First-principles data

According to HSE06, an O vacancy–H complex near the amorphous Al2O3/bixbyite In2O3(001) interface (at a depth of 1.9 Å in amorphous Al2O3 from interface 1) (remark: one site in one model; one charge is only metastable; the passivant doesn't stay bonded at the defect; includes a wider rearrangement of the stack; its depth differs with its charge; this method missed its lab check) has a +3/+1 thermodynamic transition level with respect to the VBM of bixbyite In2O3 of 3.75 eV.